Simulation summary

| Crystal | Space group | Case | Theory | Theoretical energy gap [eV] | observed |
|---|---|---|---|---|---|
| IrSi$_2$ | Fm$\bar{3}$m | ε_[001] = -2.4%, uniaxial | DFT-PBEsol | 0.0 | - |
| ordered InP$_{0.8}$As$_{0.2}$ | I$\bar{4}$m2 | biaxially strained by +0.75% in the (001) plane | DFT-r2SCAN | 0.7 | - |
| rhombohedral antimony | - | biaxially strained by -1.2% in the (0001) plane | PBE+D3 | 0.0 | unstrained Sb (amorphous): band gap = 0.1 eV |
| ordered TiSn$_{0.5}$Si$_{0.5}$O$_4$ | Pmmm | - | DFT-HSE06 | 2.9 | - |
| CsSbF6 | R-3 | - | PBE0 | 7.9 | - |
| InSbSe3 | R3m | -0.75% biaxial strain in the (0001) plane | DFT (LDA) | 0.3 | unstrained InSbSe3 (α, orthorhombic): band gap = 1.1 eV |
| Cd$_4$O$_4$SbY | P4/mmm | external pressure of 5 GPa | DFT-HSE06 | 0.9 | - |
| Ba$_2$O$_6$SnTi | Fm$\bar{3}$m | - | TPSS | 2.8 | - |
| BiCs$_2$F$_6$Hg | Fm$\bar{3}$m | external pressure of 4 GPa | LAK | 0.0 | - |
| CsCl-type HfRu | - | -3% (110) biaxial strain, out-of-plane dimension fixed | revPBE | 0.0 | - |
| BiSbO4 | Cmmm | +2.4% uniaxial strain along [010] | DFT-PBE | 0.9 | - |
| ordered AsTeCl$_{0.5}$I$_{0.5}$ | P3m1 | - | DFT (LDA) | 0.6 | - |